First-principles data

Ba1 Bi3 Br1 O4 Se1 (space group P4/nmm, no. 129) by Meep, on r²SCAN with the gap of HSE06 => WGP extinction ratio at λ = 248 nm 45.3 dB, TM transmittance of the wire grid at 248 nm 38 %